[r²SCAN's bands fitted to HSE06's (with spin-orbit coupling)] molybdenum ditelluride (P63/mmc, no. 194): HSE06 band gap of the underlying bands, including spin–orbit coupling = 0.86 eV
[DFT-r2SCAN] Mg4RhCu (P4/mcc, no. 124): formation energy from the elements = -0.2 eV/atom
[Boltzmann equation in PET-MAD, on a structure that the potential relaxed and DFT didn't] 2H-molybdenum disulphide, temperature: 300: average phonon thermal conductivity at 300 K from Boltzmann transport with an ML potential = 61.20 W/(m·K), Tr(κL)/3 of the isotope-pure crystal at 300 K from the phonon Boltzmann equation with an ML interatomic potential = 72.51 W/(m·K), MLIP-BTE average phonon linewidth normalized by frequency at 300 K = 0.30 %, proportion of lattice thermal conductivity due to interband phonon tunnelling at 300 K (Boltzmann transport, machine-learned interatomic potential) = 0.00 %, Γ_4ph/Γ_total of heat-carrying modes (300 K, BTE, ML potential) = 4.0 %, phonon mean-free-path at a normalised accumulated thermal conductivity of 0.5 at 300 K (Peierls–Boltzmann equation, ML interatomic potential) = 168.8 nm [experiment: thermal conductivity 50 W/(m K) (multilayer, approximate)]
[DFT-HSE06] WAl2C2 (P-6m2, no. 187): net magnetization = 0.0 μB per atom
[r²SCAN+rVV10] Sb2AsSe (Cm, no. 8): ρ = 6.33 g/cm³, signed distance to the hull of all other phases (positive above) = 118 meV atom⁻¹, cohesive energy Ec = 2.85 eV/atom, electronic density of states at the Fermi level N(EF) = 0.31 per eV per atom
[PBEsol, with HSE06's band energies] tungsten sulfoselenide (R3m, no. 160), carriers: electrons (remark: not converged): electron mobility along the highest-mobility axis (full matrix elements) = 630 cm²/Vs, μn in the basal plane of a hexagonal, trigonal or tetragonal structure = 630 cm²/Vs, μe ∥ c in a uniaxial crystal = 520 cm²/Vs, density-of-states-mass-weighted electron mobility = 730 cm²/Vs, electron momentum relaxation time = 180 fs
[DFT-r2SCAN] Ti2Nb3W5Si8N22 (P-6m2): V/N = 10 Å³/atom
[r²SCAN+rVV10] KMg2BiSe (P21/c, no. 14), (012) surface plane: E_surf = 0.5 J m-2
[r²SCAN+rVV10] Cu2ZnGaSi2P3S3 (P31, no. 144), (10-10) surface plane (remark: may be polar): E_surf = 0.9 J m-2
[r²SCAN+U] HgNpO4 (Cmmm): formation energy from the elements = -2.1 eV/atom
[DFT-r2SCAN] Tl2MnTeO6 (P-31c, no. 163): bulk modulus B = 28 GPa
[r²SCAN+rVV10] GaAl2Sb3 (I-4m2): ρ = 4.67 g/cm³, signed distance to the hull of all other phases (positive above) = 3 meV atom⁻¹, cohesive energy Ec = 3.36 eV/atom
[DFT-HSE06] molybdenum(VI) oxide (P63, no. 173): formation energy from the elements = -1.8 eV/atom [experiment: MoO3 (Pnma): formation enthalpy -180 kcal/mol]
[r²SCAN+rVV10] lead diselenide (Pa-3, no. 205), (100) surface plane: E_vac − E_VBM = 4.5 eV
[anisotropic Eliashberg theory in r²SCAN] ZrNb2C3 (C2/m, no. 12): anisotropic Eliashberg Tc (r2SCAN, with any spin-orbit correction) = 8.5 K
[HSEsol] MgAl4Te7 (P21, no. 4): V/N = 31 Å³/atom